DFT results

Calculations on tin diffusion via vacancies in tantalum nitride TaN (P-62m, #189) (on Ta's site, paired with a vacancy of Ta, rich limits set by the pure elements or spontaneous vacancies, ignoring other compounds) with RPBE on r²SCAN geometries (remark: the same calculation in r2SCAN missed its lab check; may not be converged with the cell's size; diffusion in real samples may be far faster) yield an activation energy of diffusion with equilibrium vacancies (Ta-rich) of 6.73 eV and an activation energy of diffusion with equilibrium vacancies (N-rich) of 4.76 eV.
Calculations on the band of the O-H stretch of weakly hydrogen-bonded OH bonded to two Al (the higher in wavenumber of 2 such; one mode per cell) at the reacting site after the step O-SiMe3* + Al2Me6 → O-Al2Me5* + SiMe4 (earlier: SiMe3(NMe2) binds at O-H and loses NMe2 as HNMe2) on (0001)-oriented α-Al2O3 with a hydroxylated surface (15.3 bridging OH sites/nm²) (1.4 nm² cell) with PBEsol (remark: not checked against measurements; the product may have lower forms; rough, from few k-points) yield an infrared intensity (per cell, summed over both in-plane directions) of 8.2 km/mol.
Calculations on a C_i center in monoclinic ZrO2 (P2_1/c, #14) with r²SCAN (remark: the spin is unsure; a lower state may be missing) yield a unpaired electrons (charge -2) of 0.0.
With rev-vdW-DF2, we obtain for CH3 adsorbed on Al-terminated θ-CuAl2(001) precovered with 6.8 I per nm² (1.46 nm² cell) (remark: the surface itself rearranges) a shortest bond from adsorbate C to surface Al of 2.00 Å and a longest C-H bond length within the adsorbate of 1.10 Å.
Calculations on AlP (F-43m) with Si on 1.56% of the Al sites (3.8×10²⁰ cm⁻³) (periodic array of neutral dopants, at the undoped r2SCAN lattice, no spin-orbit coupling) with TASK on r²SCAN geometries (remark: not checked against measurements) yield a Fermi level above the conduction band edge (undoped host with as many electrons in rigid bands) of 0.245 eV and a density of states at the Fermi level (undoped host with as many electrons in rigid bands) of 2.5e+21 per eV per cm³.
With HSE06 on r²SCAN geometries, we obtain for an O atom (bonded to 3 In and 1 Ga; 3.21 Å from the defect) at an O vacancy holding one H (charge +1; as H on metal; the missing O was bonded to 3 In and 1 Zn; nearest metals In at 2.0 Å, Zn at 2.0 Å, In at 2.3 Å, In at 2.4 Å and Ga at 3.2 Å) in amorphous multicomponent oxide with In, Ga and Zn cations in a mole ratio of 2:1:1 (remark: such values missed their lab check; a learned potential made the glass) a quadrupole coupling C_Q of ¹⁷O of 1.80 MHz.
Calculations on H in place of one Si atom 4.2 Å below the Si-terminated MnP-type RhSi(011) surface (axes b < a < c, H sits at the side of the vacancy, whose formation is included) with rev-vdW-DF2 yield a height of H above the clean surface's top atoms of -4.29 Å, a displacement of H from the lattice site of 0.99 Å, a distance from H to the nearest Rh of 1.83 Å, a Bader charge of H of -0.15 e and a largest displacement of a host atom of 0.27 Å.
With PBEsol on HSE06 geometries, we obtain for N_O-Nb_Hf in monoclinic HfO2 (charge +1, spin 1/2, on the O site with 3 Hf at a mean 2.08 Å, about C1 symmetry, nucleus: O with 1 Nb at 1.92 Å and 2 Hf at 2.15 to 2.23 Å, 2.65 Å from the atom with the most spin) (remark: this charge is never the stable one) an isotropic ¹⁷O hyperfine coupling a of -11.4 MHz, an axial ¹⁷O hyperfine coupling b (A∥ = a + 2b) of -13.4 MHz, a quadrupole coupling eQVzz/h of ¹⁷O of -1.33 MHz and a net spin on the atom (in its Voronoi cell) of 0.085 electrons.